HSE06 predicts that F on O's site next to a vacancy of Hf in HfO2 [Pca21] (remark: F_O–v_Hf(+1) can rearrange into a lower defect; the host may rearrange around F_O–v_Hf(+1); F_O–v_Hf can rearrange into a lower defect; v_Hf(0) can rearrange into a lower defect; the host may rearrange around v_Hf(0); v_Hf can rearrange into a lower defect) has a binding energy of the complex for Fermi level at the host's own trapped hole's level (positive = bound) of 0.59 eV.